(1 0 2)-oriented Bi₂SnZn surface (I-42d)
functional: r²SCAN
surface energy: 0.4 J/m2

Ta2TeSe2 (P21/m)
functional: r2SCAN+rVV10
elongation of the equilibrium shape: 1.02
flatness of the equilibrium shape: 2.06
share of the equilibrium shape on its main form of face: 49 %
mean surface energy of the equilibrium shape: 0.596 J/m²
formation energy of a 5 nm particle: -0.609 eV per atom
sphericity of the equilibrium shape: 0.80

HfTi2As (P42/n)
functional: PBEsol
energy of formation: -0.7 eV/atom

Ti₃Ra₄O₁₀ (Fmm2)
functional: HSE06
calculated band gap: 4.3 eV